Simulation summary

FeSi-type ruthenium monosilicide, Taᵢ defect by hybrid DFT (HSE06) (remark: an unsure finite-size correction; not converged with the cell's size; a lower state may be missing; spin-orbit coupling matters here, and is left out; less sure for a partly filled d or f shell; the guest may have taken a host atom's site; this method missed its lab check) -> ε(3+/1+) − E_v 0.32 eV, E_c − ε(3+/1+) 0.43 eV
C_Te defect in a free-standing 2H-WTe₂ monolayer by r2SCAN+rVV10 (remark: such values missed their lab check) -> acceptor ionization energy (0/1-) 0.88 eV, E_c − ε(0/1-) 0.30 eV, (0/-1) charge transition level relative to the vacuum level -4.00 eV, ε(1-/2-) − E_v 1.60 eV, E_c − ε(1-/2-) -0.42 eV, (-1/-2) charge transition level relative to the vacuum level -3.28 eV
monoclinic hafnia, Fe_Hf defect, total spin moment of 5 μB in the -1 charge state and 4 μB in the -2 charge state by HISS (remark: this method missed its lab check) -> ε(1-/2-) − E_v 3.84 eV, E_c − ε(1-/2-) 2.74 eV
Cl_ads on free-standing monolayer penta-PdSe₂ by dielectric-dependent range-separated hybrid r2SCAN (remark: such values missed their lab check) -> ε(1+/0) − E_v 0.46 eV, donor ionization energy (1+/0) 2.35 eV, (+1/0) charge transition level relative to the vacuum level -5.84 eV, acceptor ionization energy (0/1-) 1.70 eV, E_c − ε(0/1-) 1.10 eV, (0/-1) charge transition level relative to the vacuum level -4.60 eV
CH on Se's site in free-standing monolayer 2H-WSe2 by dielectric-dependent range-separated hybrid r2SCAN (remark: a shallow level, mostly set by the cell's size; depends on the cell's size; such values missed their lab check) -> acceptor ionization energy (0/1-) 0.79 eV, E_c − ε(0/1-) 1.79 eV, (0/-1) charge transition level relative to the vacuum level -4.98 eV
4H-SiC in P63mc, Zn on C's site, on the 2b site with 4 Si neighbours at a mean 1.88 Å by hybrid DFT (HSE06) (remark: the host's gap may be too narrow) -> ε(1-/2-) − E_v 2.75 eV, E_c − ε(1-/2-) 0.39 eV
ordered Ge₀.₂₅Si₀.₇₅ in P4̄m2, Bi_Ge defect, alloy with an ordered atomic arrangement by hybrid DFT (HSE06) (remark: spin-orbit coupling matters here, and is left out; a less sure level; may be too deep; this method missed its lab check) -> ε(1+/0) − E_v 0.78 eV, donor ionization energy (1+/0) 0.14 eV
α-quartz silicon dioxide, Br_O defect, total spin moment of 1 μB in the 0 charge state and 0 μB in the -1 charge state by DD-r2SCAN -> acceptor ionization energy (0/1-) 7.71 eV, E_c − ε(0/1-) 2.87 eV